Formula; Symmetry; System; Theory; Remark; Equilibrium activation energy of diffusion by Ir vacancies, from its most stable site (Ir-rich) [eV]; Equilibrium activation energy of diffusion by Ir vacancies, from its most stable site (O-rich) [eV]
IrO2; P42/mnm; dissolved Si, rich limits set by the pure elements or spontaneous vacancies, ignoring other compounds; r2SCAN; this method missed its lab check; 8.20; 5.34